DFT results

Task: estimate the TASK result for V_O near the SiO<sub>2</sub>/4H-SiC(1-100) interface (3.2 Å into the amorphous SiO2 from interface 2, at a site bonded to 2 Si) (remark: one site in one model; one charge is only metastable; the same calculation in HSE06 missed its lab check).
Answer: E<sub>t</sub> − E<sub>v</sub> (+1/0), 4H-SiC -1.01 eV